Computed values

Compound	Symmetry	Method	E_onset (direct absorption, α = 1/μm) [eV]	Calculated excess of the optical onset over the energy gap [eV]	E_onset (direct absorption, α = 10/μm) [eV]	Absorption coefficient at 589 nm from direct transitions [per μm]	Ideal solar conversion efficiency of a 0.5 micron thick PV cell without phonon-assisted absorption [%]
MnFeTi(PO4)3	R3c, no. 161	r2SCAN+U shifted to the HSE06 gap	3.77	0.10	4.28	0.00	0.4
LaTiSbO6	P-31c, no. 163	r2SCAN shifted to the HSE06 gap	5.09	0.27	5.21	0.00	0.0
Fr2NiF4	I4/mmm	r2SCAN+U shifted to the HSE06 gap	6.08	0.11	6.14	0.00	0.0
Cs3Sc3NpS8	R-3m, no. 166	r2SCAN+rVV10 shifted to the HSE06 gap	3.31	0.50	4.04	0.00	2.2